Calculated properties

Calculations on cubic CuAg3I4 in P-43m with PBE yield an E_form of -0.33 eV per atom. Calculations on trigonal HfMoCN in P3m1 with PBEsol yield an E_form of -0.70 eV per atom. Calculations on Zr2CP in P-3m1 with LDA yield an E_form of -1.05 eV per atom. With RPBE, we obtain for orthorhombic W2IrPt in Pmm2 (remark: doubtful: it includes the strain energy of another functional's geometry) an E_form of -0.24 eV per atom. With PBEsol, we obtain for cubic Ru4TiAl3 in Im-3m an E_form of -0.69 eV per atom. Calculations on trigonal TiNbCN in P3m1 with r2SCAN yield an E_form of -0.88 eV per atom. With LDA, we obtain for LiNi2Sn in Fm-3m an E_form of -0.32 eV per atom. Calculations on hexagonal SrAlGe in P-6m2 with PET-OMat-S (machine-learned potential) yield an E_form of -0.47 eV per atom.